Calculated properties

With r2SCAN with HSE06's shift, we obtain for amorphous Al0.7Li0.18Si0.12O1.38 (remark: a learned potential made the glass) a computed optical gap E_opt from Tauc extrapolation of 5.83 eV and a refractive index at 633 nm of 1.617.